Simulation summary

r²SCAN+rVV10 predicts that the reaction Al(CH3)3(g) + NH2* → NH(Al(CH3)2)* + CH4(g) (exchange with a surface group; the two bonds swap partners) at a surface Al atom on otherwise bare AlN(10-10) (a neighbouring N bears H, 1.23 nm² cell) has a d(Al–N) at the TS (bond formed) of 1.87 Å, a d(C–H) at the TS (bond formed) of 1.40 Å, a TS bond length of the Al–C bond that is cleaved of 2.20 Å, a TS bond length of the N–H bond that is cleaved of 1.39 Å and a lower bound on the imaginary frequency of the transition state of 1358 cm⁻¹.